Computed values

crystal; space group; case; functional; net moment [μB per atom]
ZrVN₂; #123; -; GGA-PBEsol; 0.2
FeNiB; #38; under uniaxial strain of +1% in the [001] direction; GGA-PBE; 0.7
SbFeCTe; #31; -; HSE; 0.0
RhCoPt₂; #12; under uniaxial strain of +2% in the [001] direction; DFT-LDA; 0.7
MnCoAs; #129; (001) plane strained biaxially by +2%, remaining dimensions unchanged; GGA-PBEsol; 1.1
CeRhZn₂In₃; #115; constrained to the CeRhCd₂In₃ lattice; GGA-PBEsol; 0.1
GdGaO3; C2/m; -; GGA-PBEsol; 1.4
Sr3CdFe2O6; C2/m; +0.8% biaxial strain in the (100) plane; PW91; 0.6